At the LAK on r2SCAN geometries level, an In atom (bonded to 5 O; 2.77 Å from the defect) at interstitial H (charge +1; as a hydroxyl; nearest metals Ga at 2.4 Å, Ga at 2.6 Å, In at 2.7 Å, In at 2.8 Å and In at 2.8 Å) in a-InGaZnO4 (remark: such values missed their lab check, which had only other elements; a learned potential made the glass) shows a quadrupole coupling constant C_Q of ¹¹⁵In of 137 MHz.